Computed values

r2SCAN+rVV10 run on hydroxylated wurtzite ZnO(0001) surface with 5.6 OH per nm² in bridge sites, C atom (in C2H5Zn; bonded to 3 H and C) of reacted ZnEt2 (split into C2H5Zn (on O) and C2H5 (on Zn)), adsorbed at an areal density of 0.92/nm² (remark: the slab has an unscreened polarization field; other products may be lower) finished: length of the shortest carbon–hydrogen bond = 1.09 angstrom, largest bond length d(C–H) = 1.10 angstrom, interatomic distance between bonded C atoms = 1.53 angstrom, height h above the top non-H atom of the adsorbate-free slab = 3.8 angstrom
r2SCAN run on 4H-silicon carbide, silicon-site vanadium, 4H host, defect of charge +1 at the Si site having 4 C atoms between 1.89 and 1.90 Å away (remark: such values missed their lab check; the frozen core may make Si's shifts 10 to 20% too large) finished: average change in silicon 2p binding energy from its perfect-crystal value for 11 atoms 3.1 Å from the defect center (initial-state approximation) = 0.50 eV
DD-RSH-CAM run on Al₈SbAs₇ [F4̄3m], aluminum-site gold, ordered alloy, 16e site, first shell of 3 As and 1 Sb atoms, mean neighbour distance 2.49 Å (remark: spin-orbit coupling matters here, and is left out; may be too deep; less sure for a partly filled d or f shell) finished: transition level ε(0/-1) measured from the VBM = 0.64 eV, transition level ε(0/-1) measured down from the CBM = 1.15 eV
TASK on r2SCAN geometries run on BAs (space group F-43m) doped with Be to 1.1×10²¹ cm⁻³ (3.12% substitution of B), periodically doped with neutral impurities, r2SCAN cell parameters from before doping, excluding SOC (remark: the same calculation in HSE06 missed its lab check) finished: theoretical energy gap change of the dopant-free host with an equal number of holes in a homogeneous neutralizing background = 0.020 eV, conductivity effective mass of the undoped host with an equal hole concentration in jellium = 0.312 m0, unscreened plasmon energy of the undoped host at matched hole density in a homogeneous neutralizing background = 2.25 eV